Calculated properties

Formula & Functional & Remark & E$_{ad}$, free-atom reference (negative for exothermic adsorption) [eV] \\
\hline
Ni/W(110) (single adatom, 3% biaxial tensile strain) & RPBE & the same calculation in r2SCAN+rVV10 missed its lab check on metal adatoms & -4.364 \\
single W adatom on the Ru(0001) surface whose outermost layer is one-quarter Ge & r²SCAN+rVV10 & this method missed its lab check on metal adatoms; the slab's magnetism may be an artefact; the added element's arrangement is assumed & -6.009 \\